Within r²SCAN, Fe3Co (Imma, no. 74) is found to have a permittivity at 633 nm (ε1) of -2.2 and a permittivity at 633 nm (ε2) of 19.

Within r²SCAN, Pt2HfGe (Cmcm) is found to have a permittivity at 633 nm (ε1) of 15 and a permittivity at 633 nm (ε2) of 20.

Within r²SCAN, ZrPd2Zn (Pmmn, no. 59) is found to have a permittivity at 633 nm (ε1) of 4.6 and a permittivity at 633 nm (ε2) of 20.

Within r²SCAN, Y3Pd3Ag2 (P6_3/mcm, no. 193) is found to have a permittivity at 633 nm (ε1) of -8.2 and a permittivity at 633 nm (ε2) of 11.